Simulation summary

Crystal  System  Functional  Remark  Result
amorphous InGaZnO4 (cooled at 3 K/ps)  Ga atom (bonded to 4 O; 2.66 Å from the defect) at interstitial H (charge -1; as a hydroxyl; nearest metals Ga at 2.2 Å, In at 2.5 Å, Zn at 2.6 Å, Ga at 2.7 Å and Ga at 2.8 Å)  LAK on r²SCAN geometries  such values missed their lab check; a learned potential made the glass; it may ionize in a larger cell; metals trap two of the electrons, and in HSE06 such forms are almost never as stable as charge +1; includes a lasting rearrangement of the glass  quadrupole interaction constant C_Q of the ⁷¹Ga nucleus 12.7 MHz
amorphous mixed oxide of indium, gallium and zinc in the atomic proportions 1:3:6  Ga atom (neighbours O at 1.83, 1.88 and 1.88 Å; H at 1.59 Å; nearest metal Zn at 3.05 Å; 1.59 Å from the defect) at an O vacancy holding one H (charge +1; as H on metal; the missing O was bonded to 2 Ga and 2 Zn; nearest metals Ga at 1.8 Å, Ga at 2.3 Å, Zn at 2.3 Å, Zn at 2.5 Å and Zn at 3.2 Å)  DFT (r2SCAN)  such values missed their lab check; a learned potential made the glass  quadrupole interaction constant C_Q of the ⁷¹Ga nucleus -11.8 MHz; EFG asymmetry parameter η 0.69
amorphous gallium zinc oxide with an atomic Ga:Zn ratio of 1:1  Ga atom (bonded to 4 O; to 5 O without the defect; 3.71 Å from the defect) at an O vacancy (charge +2; the missing O was bonded to 1 Ga and 3 Zn; nearest metals Zn at 2.0 Å, Zn at 2.3 Å, Zn at 2.5 Å, Ga at 3.2 Å and Ga at 3.2 Å)  DFT (r2SCAN)  such values missed their lab check; a learned potential made the glass; includes a lasting rearrangement of the glass  quadrupole interaction constant C_Q of the ⁷¹Ga nucleus -28.1 MHz; EFG asymmetry parameter η 0.30
amorphous In-Ga-Zn oxide (In:Ga:Zn = 1:3:2)  Ga atom (with a share of the trapped electrons; neighbours O at 1.92, 1.93 and 2.01 Å; nearest metal Zn at 2.44 Å; 1.61 Å from the defect) at an O vacancy (charge 0; the missing O was bonded to 1 Ga and 3 Zn; nearest metals Zn at 1.4 Å, Ga at 1.6 Å, Zn at 2.0 Å, Zn at 2.0 Å and Ga at 3.1 Å)  LAK on r²SCAN geometries  such values missed their lab check; a learned potential made the glass; the sign means little, as η is near 1  quadrupole interaction constant C_Q of the ⁷¹Ga nucleus -15.4 MHz; EFG asymmetry parameter η 0.84
amorphous Ga2O3 (a-Ga2O3)  Ga atom (bonded to 6 O; to 5 O without the defect; 3.71 Å from the defect) at an O vacancy holding one H (charge +1; as H on metal; the missing O was bonded to 3 Ga; nearest metals Ga at 1.9 Å, Ga at 2.2 Å, Ga at 2.3 Å, Ga at 3.3 Å and Ga at 3.7 Å)  LAK on r²SCAN geometries  such values missed their lab check; a learned potential made the glass  quadrupole interaction constant C_Q of the ⁷¹Ga nucleus 13.4 MHz
amorphous mixed oxide of indium, gallium and zinc in the atomic proportions 1:1:2  Ga atom (bonded to 4 O; 2.70 Å from the defect) at an O vacancy holding two H (charge 0; as two H on metals; the missing O was bonded to 1 In, 1 Ga and 2 Zn; nearest metals In at 1.9 Å, Zn at 2.4 Å, Zn at 2.4 Å, Ga at 2.7 Å and Zn at 3.4 Å)  LAK on r²SCAN geometries  such values missed their lab check; a learned potential made the glass; includes a lasting rearrangement of the glass  quadrupole interaction constant C_Q of the ⁷¹Ga nucleus 22.2 MHz
amorphous mixed oxide of indium, gallium and zinc in the atomic proportions 2:1:1  Ga atom (bonded to 5 O; 2.62 Å from the defect) at an O vacancy holding two H (charge +2; as one H on metal and a hydroxyl; the missing O was bonded to 2 Ga and 1 Zn; nearest metals Ga at 1.8 Å, Ga at 1.9 Å, Zn at 2.1 Å, Ga at 2.5 Å and Ga at 3.7 Å)  LAK on r²SCAN geometries  such values missed their lab check; a learned potential made the glass  quadrupole interaction constant C_Q of the ⁷¹Ga nucleus 6.6 MHz
amorphous mixed oxide of indium, gallium and zinc in the atomic proportions 2:2:1  Ga atom (bonded to 4 O; 3.01 Å from the defect) at interstitial H (charge +1; as a hydroxyl; nearest metals Ga at 2.4 Å, Zn at 2.6 Å, In at 2.7 Å, Ga at 2.8 Å and In at 2.9 Å)  LAK on r²SCAN geometries  such values missed their lab check; a learned potential made the glass  quadrupole interaction constant C_Q of the ⁷¹Ga nucleus 24.8 MHz
amorphous indium gallium oxide with an atomic In:Ga ratio of 3:1  Ga atom (bonded to 4 O; 3.39 Å from the defect) at an O vacancy holding one H (charge +1; as H on metal; the missing O was bonded to 3 In and 1 Ga; nearest metals Ga at 1.7 Å, In at 2.2 Å, In at 2.5 Å, Ga at 3.3 Å and In at 3.4 Å)  DFT (r2SCAN)  such values missed their lab check; a learned potential made the glass  quadrupole interaction constant C_Q of the ⁷¹Ga nucleus 20.8 MHz; EFG asymmetry parameter η 0.37
amorphous mixed oxide of indium, gallium and zinc in the atomic proportions 1:2:1  Ga atom (bonded to 5 O at 1.84 to 2.09 Å), quenched, defect-free, sample ID 1  DFT (r2SCAN)  such values missed their lab check; a learned potential made the glass  quadrupole interaction constant C_Q of the ⁷¹Ga nucleus -11.3 MHz; EFG asymmetry parameter η 0.24
amorphous Ga-Zn oxide (Ga:Zn = 2:1)  Ga atom (bonded to 4 O at 1.83 to 1.92 Å), defect-free, quenched sample 2  LAK on r²SCAN geometries  such values missed their lab check; a learned potential made the glass  quadrupole interaction constant C_Q of the ⁷¹Ga nucleus 34.0 MHz
amorphous indium gallium oxide with an atomic In:Ga ratio of 1:5  Ga atom (bonded to 5 O; 2.35 Å from the defect) at interstitial H (charge +1; as a hydroxyl; nearest metals Ga at 2.4 Å, Ga at 2.5 Å, In at 2.7 Å, Ga at 2.8 Å and Ga at 3.0 Å)  HSE06 on r²SCAN geometries  such values missed their lab check; a learned potential made the glass  quadrupole interaction constant C_Q of the ⁷¹Ga nucleus 7.7 MHz
amorphous indium gallium oxide with an atomic In:Ga ratio of 1:1  Ga atom (bonded to 4 O at 1.84 to 1.90 Å) (the higher in coupling of 2 such), quenched, defect-free, sample ID 1  r²SCAN with semicore states  such values missed their lab check; a learned potential made the glass  quadrupole interaction constant C_Q of the ⁷¹Ga nucleus -9.1 MHz
amorphous In-Ga-Zn oxide (In:Ga:Zn = 4:1:1)  Ga atom (bonded to 5 O; 2.22 Å from the defect) at an O vacancy (charge +2; the missing O was bonded to 2 In and 2 Ga; nearest metals Ga at 2.2 Å, In at 2.3 Å, In at 2.5 Å, Ga at 2.8 Å and Zn at 3.3 Å)  HSE06 on r²SCAN geometries  such values missed their lab check; a learned potential made the glass; includes a lasting rearrangement of the glass  quadrupole interaction constant C_Q of the ⁷¹Ga nucleus 20.4 MHz